Calculated properties

a free-standing (-111) film of 6 cation layers cut from monoclinic (P21/c) Hf0.5Zr0.5O2, Hf and Zr in alternate planes, bare, doped with 2 Sm for Hf and 1 O vacancy per 44 Å² cell, dopants in the middle layers
functional: PBEsol on r2SCAN+rVV10 geometries
remark: not checked against measurements
Sm solution energy with bixbyite Sm₂O₃ as source and monoclinic HfO₂ as sink: 0.739 eV per Sm
absolute difference in vacuum-level step between the doped and undoped films: 0.48 eV